First-principles data

Compound  Space group  Case  Theory  Remark  Result
B7N6Sb  I-4m2  -  SevenNet-l3i5 (machine-learned potential)  -  C11 613.6 GPa; C12 142.8 GPa; C13 170.3 GPa; C33 320.5 GPa; C44 -52.91 GPa
Ru2NbMo  P4/mmm  -  PET-MAD-S 1.6 (machine-learned potential)  -  C11 245.3 GPa; C12 246.1 GPa; C13 177.1 GPa; C33 311.0 GPa; C44 37.38 GPa
NbTiSi2  Fm-3m  -  MACE-MPA-0 (machine-learned potential)  -  C11 79.79 GPa; C12 196.6 GPa; C44 -44.38 GPa
Al2Ga3N4As  R3m  -  PET-OMAD-S (machine-learned potential)  -  C11 225.2 GPa; C12 119.5 GPa; C13 38.49 GPa; C33 124.2 GPa; C44 -250.6 GPa
Al2Ir  I4/mmm  -  r2SCAN  doubtful: the cell is unstable against strain in DFT  C11 155.0 GPa; C12 271.4 GPa; C13 125.9 GPa; C33 374.6 GPa; C44 150.7 GPa
Ni2CoMo  F-43m  -  SevenNet-l3i5 (machine-learned potential)  -  C11 168.8 GPa; C12 238.1 GPa; C44 88.91 GPa
W (tungsten)  Fm-3m  -  PBEsol  doubtful: the cell is unstable against strain in DFT  C11 92.48 GPa; C12 408.4 GPa; C44 -123.9 GPa
Al6N5Sb  P3m1  -  PET-MAD-S 1.6 (machine-learned potential)  -  C11 280.7 GPa; C12 95.78 GPa; C13 28.90 GPa; C33 175.2 GPa; C44 -14.06 GPa
TiPbO2Se  P4mm  -  SevenNet-l3i5 (machine-learned potential)  -  C11 147.8 GPa; C12 79.66 GPa; C13 56.21 GPa; C33 85.24 GPa; C44 -68.24 GPa
Al (aluminum)  Im-3m  -  r²SCAN+rVV10  doubtful: the cell is unstable against strain in DFT  C11 58.84 GPa; C12 97.47 GPa; C44 57.66 GPa
Al5NiW2  P4/mmm  -  MACE-MPA-0 (machine-learned potential)  -  C11 189.1 GPa; C12 193.8 GPa; C13 107.6 GPa; C33 311.8 GPa; C44 91.31 GPa
Ni3Cu3In2  R-3m  -  PET-OMat-S (machine-learned potential)  -  C11 202.7 GPa; C12 109.5 GPa; C13 93.00 GPa; C33 207.4 GPa; C44 22.81 GPa
SbAlP2  R3m  -  PET-OMat-S (machine-learned potential)  -  C11 90.37 GPa; C12 34.89 GPa; C13 9.70 GPa; C33 31.29 GPa; C44 -8.03 GPa
SnHgCo6  R-3m  -  SevenNet-l3i5 (machine-learned potential)  -  C11 269.4 GPa; C12 166.9 GPa; C13 136.4 GPa; C33 319.1 GPa; C44 24.93 GPa
Au  Im-3m  -  CHGNet 0.3.0 (machine-learned potential)  -  C11 122.5 GPa; C12 130.1 GPa; C44 0.51 GPa
rock-salt thallium bromide  -  fixed TlCl cell  r2SCAN  -  C11 77.64 GPa; C12 10.48 GPa; C44 0.18 GPa
rhombohedral TaBiBa2O6  -  -  PBE  doubtful: the cell is unstable against strain in DFT  C11 112.0 GPa; C12 185.8 GPa; C13 85.03 GPa; C33 173.1 GPa; C44 -63.15 GPa
body-centered cubic magnesium  -  -  PET-OMat-S (machine-learned potential)  -  C11 32.50 GPa; C12 35.84 GPa; C44 31.01 GPa
ScRbH4  I-4m2  -  MACE-MPA-0+D3(BJ) (machine-learned potential)  -  C11 -5.17 GPa; C12 93.77 GPa; C13 6.36 GPa; C33 108.6 GPa; C44 -0.94 GPa
Ni2CdSiO6  P-3m1  -  PET-OMat-S (machine-learned potential)  doubtful: it relaxed to a cell whose proportions differ from the given one's by over 8%  C11 26.49 GPa; C12 205.4 GPa; C13 98.02 GPa; C33 212.0 GPa; C44 38.59 GPa
LiGaS2  R3m  -  MACE-MPA-0 (machine-learned potential)  -  C11 96.70 GPa; C12 75.64 GPa; C13 17.22 GPa; C33 104.5 GPa; C44 0.79 GPa
rock-salt zinc oxide  Fm-3m  -  PBEsol  doubtful  C11 259.4 GPa; C12 154.2 GPa
delta-zirconium dihydride  Fm-3m  -  PBE  doubtful: the cell is unstable against strain in DFT  C11 88.26 GPa; C12 158.0 GPa; C44 -33.09 GPa
GaAu3  Pm-3m  -  PET-OMAD-S (machine-learned potential)  -  C11 138.7 GPa; C12 143.8 GPa; C44 -3.76 GPa
ZrLa2N2S2  P-6m2  -  PET-MAD-S 1.6 (machine-learned potential)  -  C11 184.1 GPa; C12 100.8 GPa; C13 29.51 GPa; C33 297.5 GPa; C44 -47.31 GPa
CdK2SiSe4  I-4  -  PBE  -  C11 47.97 GPa; C12 17.06 GPa; C13 17.84 GPa; C33 19.14 GPa; C44 10.83 GPa
BiMgCsH6  P3m1  -  PBEsol  doubtful: the cell is unstable against strain in DFT  C11 6.93 GPa; C12 15.00 GPa; C13 7.10 GPa; C33 14.44 GPa; C44 4.39 GPa
Na2O (sodium oxide)  P63/mmc  pressure: 0.5 GPa  MACE-MPA-0+D3(BJ) (machine-learned potential)  -  C11 76.62 GPa; C12 101.5 GPa; C13 30.12 GPa; C33 45.16 GPa; C44 38.37 GPa
AlInBN3  P3m1  -  PET-OMAD-S (machine-learned potential)  doubtful: the cell is unstable against strain in DFT  C11 170.3 GPa; C12 232.1 GPa; C13 109.0 GPa; C33 512.6 GPa; C44 73.38 GPa
LuScO3 (lutetium scandate)  P3m1  -  SevenNet-l3i5 (machine-learned potential)  doubtful: the cell is unstable against strain in DFT  C11 266.8 GPa; C12 157.4 GPa; C13 109.4 GPa; C33 178.8 GPa; C44 81.61 GPa
BaHfS3  P63/mmc  -  PET-OMat-S (machine-learned potential)  -  C11 74.50 GPa; C12 28.46 GPa; C13 12.08 GPa; C33 96.51 GPa; C44 -10.46 GPa
ScLi5N2Te  P4/mmm  fixed Li5GaN2Te cell  LDA  -  C11 80.25 GPa; C12 23.79 GPa; C13 23.65 GPa; C33 265.9 GPa; C44 -19.03 GPa